DFT-PBE predicts that the magnesium manganese oxide MgMnO3 (I4/mcm) has a net moment of 0.00 μB per atom.
DFT-PBE gives SbVP2Cl2 (P-6m2) (remark: doubtful) a net moment of 0.05 μB per atom.
rVV10 gives Mo2ZrVSe8 (P-3m1) a net moment of 0.09 μB per atom.
DFT-PBEsol predicts that intermetallic V2FeAu (P4/mmm) has a net moment of 0.17 μB per atom.